Simulation summary

At the r²SCAN molecular dynamics level, the recoil ejection of HfBr2 from the surface of (-111) surface of monoclinic HfO$_{2}$, originally clean, then Br-substituted (O replaced by 2 Br, 5.3 per nm²) (kick along the outward normal to the group HfBr2 as a whole, which has 3 Hf-Br and 1 Hf-O bonds to the surface and whose Hf lies 2.07 Å below the highest atom, 1.31 nm² cell at 0 K, one trajectory after a recoil of 12.2 eV, the departing fragment being the kicked atoms with any ligands that hung on them, less any that have broken away) (remark: may be off, as the trajectory didn't conserve energy well) shows a height gained by the departing fragment at t = 220.09 fs of 3.51 Å, a height gained by the departing fragment at t = 272.49 fs of 4.01 Å and a height gained by the departing fragment at t = 326.73 fs of 4.50 Å.